Calculated properties

PBE predicts that a neutral W vacancy in a sheet of TaNbW2S8 (36-atom cell) has a thickness between the outermost atoms of 3.433 Å, a mean outward displacement of first-shell atoms from the defect site of 0.112 Å and a maximum host-atom displacement of 0.249 Å.